Simulation summary

wurtzite AlN with Mg on 16.7% of the cation sites and Ge on 16.7% of the cation sites, stress-free, one quasi-random Al32Mg8Ge8N48 cell, lowest unconstrained path found for polarization reversal in 48 formula units by HSE06 on r2SCAN+rVV10 geometries (remark: not checked against measurements) → ferroelectric switching energy barrier 79.5 meV per formula unit
aqueous conversion of [Ce(C2H3O2)2(OH)(H2O)3] (distorted dodecahedral, doublet, ligand bound by 4 carboxyl O) to [Ce(C2H3O2)2(OH)(H2O)2] (pentagonal bipyramidal, doublet, ligand bound by 4 carboxyl O), balanced by liquid water; ligand, in any protonation state: acetate by LC-ωPBE-D3(BJ)/SMD//B3LYP-D4 with no outer waters (remark: not checked against measurements) → standard Gibbs free energy change at 25 °C -0.5 kJ mol⁻¹
EtSH adsorbed on bare tetragonal W2N(001), of the β-Mo2N type, coverage 0.68 per nm², reacted: split into C2H5S (on W) and H (on W), 1 S-H bond opened by vdW-DF2 (remark: the same calculation in r2SCAN+rVV10 missed its lab check; the surface is metastable, as it has a lower form; other products may be lower) → ΔE$_{ads}$, reactive, from the gas phase (exothermic < 0) -2.41 eV
cubic Pb (space group #225), brittle cleavage parallel to the (110) crystallographic plane, cleaved between atomic layers spaced 1.77 Å apart by r2SCAN → traction at a rigid opening displacement of 0.15 Å 1.90 GPa, traction at a rigid opening displacement of 0.3 Å 3.04 GPa, traction at a rigid opening displacement of 0.45 Å 3.70 GPa, traction at a rigid opening displacement of 0.6 Å 4.03 GPa, traction at a rigid opening displacement of 0.8 Å 4.16 GPa, traction at a rigid opening displacement of 1.05 Å 4.00 GPa
Ru(0001), with a quarter layer of O in hcp hollows (2×2), band of the symmetric W-F stretch of F bonded to Ru and W (one mode per cell) at the reacting site after the step WF6 → WF5* + F*, 1.0 nm² cell by PBEsol (remark: not checked against measurements; the product may have lower forms) → IR intensity per cell from the dynamic dipole normal to the surface 25 km/mol
clean TiN(100), C atom (bonded to H, N and 2 C; one of 2 alike) of intact adsorbed SiH3(NiPr2), 0.86 nm⁻² coverage by r2SCAN ΔSCF on r2SCAN+rVV10 geometries (remark: not checked against measurements) → initial-state part of the C 1s shift (relative to C bonded to H, N and 2 C in gaseous SiH3(NiPr2), after adding the adsorbate-free surface's work function) -0.22 eV
grain-boundary Au in fcc Cu (Σ17 symmetric tilt, (410) plane, [001] axis), Cu substitutional site, 1.9 Å off the boundary plane, 1 solute/0.79 nm² by r2SCAN (remark: this method missed its lab check) → solute segregation energy, referenced to a substitutional site in bulk Cu (negative values favour segregation) -0.11 eV
amorphous Al2O3 with 7.2 OH per nm², N atom (bonded to 2 C and Zr) of intact adsorbed ZrCp(NMe2)3, coverage 0.45 per nm² by r2SCAN+rVV10 (remark: one small patch, and a learned potential made the glass; the surface is metastable, as it has a lower form; at best metastable, as a reacted form is lower; a bond of the surface opens) → minimum N–C bond length 1.44 Å, longest N–C bond length 1.46 Å, length of the N–Zr bond 2.04 Å, vertical position with respect to the top non-H surface atom prior to adsorption 3.1 Å
Si$_2$H$_6$_ad + I_ad → SiH$_3$SiH$_2$_ad + HI_ad on TiSi(210) (Si-terminated, b < c < a) by harmonic transition-state theory on r2SCAN+rVV10//rev-vdW-DF2 (remark: the same calculation in rev-vdW-DF2 missed its lab check on barriers; an adsorbate has partly split; only an estimate, as no saddle converged) → log10 of the forward rate constant in s⁻¹ at 200 °C, per site at unit coverages -0.2, log10 of the forward rate constant in s⁻¹ at 300 °C, per site at unit coverages 2.2, log10 of the forward rate constant in s⁻¹ at 400 °C, per site at unit coverages 3.9
reaction AlH(CH3)2* → AlH(CH3)* + CH3* on Al-terminated RuAl(100) precovered with 1.9 chd per nm², 1.61 nm² cell, chd: 1,3-cyclohexadiene by RPBE//rev-vdW-DF2 (remark: the clean surface's cell may differ in width) → difference in gas-referenced transition-state energy between the covered and clean surfaces (covered − clean) 0.47 eV
clean MgO(100), W atom (in F5W; bonded to 5 F, and to 2 O of the surface) of the adsorbed product of the step WF6 → WF5* + F*, 0.71 nm⁻² coverage by r2SCAN ΔSCF on r2SCAN+rVV10 geometries (remark: its lab check passed, but had no case like this; its calibration, in a metal, may not carry over; the product may have lower forms; less sure, as electrons probably drifted into a level that the hole pulls down; less sure for a transition metal in a compound) → binding energy E$_b$ of the tungsten 4f7/2 level with respect to the vacuum level of the surface without adsorbates (calibrated to one measured line) 40.97 eV
non-crystalline In–Ga–Zn oxide with [In]:[Ga]:[Zn] = 1:2:1, O atom (bonded to 2 In, 1 Ga and 1 Zn at 1.87 to 2.50 Å), non-defective cell, melt-quench realization 6 by r2SCAN (remark: such values missed their lab check; a learned potential made the glass; the sign means little, as η is near 1) → ¹⁷O C_Q 2.52 MHz, quadrupolar asymmetry parameter η$_Q$ 1
CH$_3$CCHC on θ-CuAl$_2$(101), Al/Cu termination by RPBE//rev-vdW-DF2 (remark: the same calculation in rev-vdW-DF2 missed its lab check) → energy of formation from CH$_4$(g) and H$_2$(g) 5.84 eV
elementary step HCOOH(ad) → CHOH(ad) + O(ad) on acac-modified Ir(111) (ligand density 1.9 nm⁻²), 1.61 nm² cell, acac: acetylacetonate by rev-vdW-DF2 (remark: not checked against measurements) → energy change of the surface reaction, each species adsorbed on its own 0.11 eV
2H-WS$_2$ (P63/mmc) with 6.25% of the S atoms replaced by Se (2.3×10²¹ cm⁻³), bulk layered material, ordered neutral dopants, lattice constants fixed at pristine r2SCAN+rVV10 values, SOC neglected by HSE06 on r2SCAN+rVV10 geometries (remark: not checked against measurements) → host-core-aligned shift of the valence band maximum (VBM) with doping 0.003 eV, valence-band-edge spectral weight after doping 100 %, VBM weight on Se 1.6 %, dopant-induced CB edge shift (host-core reference) -0.030 eV, spectral weight retained by the conduction band edge 99 %, CBM weight on Se 3.5 %
alpha-cristobalite SiO$_2$ (101) surface carrying 4.9 × 10¹⁴ single silanols/cm², band of the Hf-O stretch of OH bonded to Hf (mixed with the bend of OH bonded to Hf; the 3rd highest in wavenumber of 3 such; 2 modes per cell) at the reacting site before the step Hf-O-H* + GaMe3 → Hf-O-GaMe2* + CH4 (earlier: HfCl4 binds at O-H and loses Cl as HCl, then H2O replaces the grafted group's Cl with OH, releasing HCl (three times)), A$_{cell}$ = 1.6 nm² by r2SCAN+rVV10 → avg. bond length (stretching bonds) 2.016 Å, Cartesian force constant of the bonded pair projected onto the bond axis 15.1 eV/Å², relative weight of the specified vibration in the band 61 %